DFT results

Compound & Symmetry & System & Method & Remark & Result & observed \\
\hline
FeCaNa3O4 & P-1, no. 2 & - & r2SCAN+U & - & shear modulus G 31 GPa; Young modulus 80 GPa & - \\
BaPrBi & I4/mmm & - & Meep, on r2SCAN & - & ER of the wire-grid polarizer (WGP) at 365 nm 23.0 dB; TM transmittance of the wire-grid polarizer at 365 nm 66 % & - \\
GeV3O9 & C2/c, no. 15 & - & r2SCANh & the magnetic order is undecided & total magnetic moment per atom 0.08 Bohr magnetons per atom & - \\
ZrY2N3 & P-3m1, no. 164 & - & DFT (r2SCAN) & - & photon-energy span of the optically clear window above the lowest-lying plasmon mode 0.62 eV; photon-energy span of the hyperbolic band 0.00 eV; chroma C* 41; lightness in CIE L*a*b* colour space 37; CIE a* 36; b* component in CIE L*a*b* color space -21 & - \\
KLaSiC4N8 & P21212, no. 18 & - & DFT (r2SCAN) & - & r2SCAN-calculated ε_inf 3.08 & - \\
Zn2MgN2 & Ibca, no. 73 & - & DFT (r2SCAN) & - & calculated band gap Eg 0.71 eV & - \\
Be4CdTe5 & I-4, no. 82 & - & QSGW with the vertex & - & Eg (QSGW with vertex corrections) 3.34 eV; vertex-corrected QSGW direct band gap 3.77 eV & - \\
MoZn3 & Pm-3m & - & DFT (r2SCAN) & - & mass density 8.65 g/cm³; decomposition energy (negative if stable) -42 meV atom⁻¹; atomisation energy per atom 2.58 eV atom⁻¹; total DOS at the Fermi energy 0.21 per eV per atom & - \\
Al2SiO5(001) surface & I41/amd, no. 141 & - & DFT (r2SCAN) & - & E_surf 1.52 J/m2 & - \\
Cd2ZnS3 & Cmc21 & - & DFT (r2SCAN) & - & shear modulus G 22 GPa; Young modulus 59 GPa & - \\
MgIn2GeN4 & I-42m & - & G₀W₀@r2SCAN & - & calculated Eg,dir − Eg (G0W0, no excitonic effects) 0.00 eV & - \\
rock-salt BaO & Fm-3m & - & hybrid DFT (HSE06) & - & formation energy -2.56 eV atom⁻¹ & formation enthalpy = -553.5 kJ/mol (NaCl type, 298 K) \\
beta-Si3N4 & P63/m & - & r2SCAN, without spin-orbit coupling, over all directions & - & average electron effective mass 0.51 m_e & Si3N4 (amorphous): electron mass = 0.5 m_e (film, approximate value) \\
Co2ZnS4(111) surface & Fd-3m, no. 227 & nonmagnetic calculation & DFT (r2SCAN) & - & E_surf 1.19 J/m2 & - \\
coesite (SiO2) & - & - & r2SCAN, quasi-harmonic to first order & - & r2SCAN-calculated average linear thermal expansivity at room temperature 1.1 ppm/K; r²SCAN mean coefficient of linear thermal expansion (CLTE) between 300 and 1000 K 2.4 ppm/K; r2SCAN-calculated mean Grüneisen constant at room temperature 0.16; r2SCAN thermal pressure coefficient at room temperature 0.35 MPa/K & Grüneisen parameter = 0.41 (coesite); SiO2 (amorphous, fused silica): linear thermal expansion coefficient = 0.55 10⁻⁶/K (mean) \\
Zn15Pd2Sr2 & R-3m, no. 166 & - & DFT (r2SCAN) & - & formation energy -0.29 eV atom⁻¹ & - \\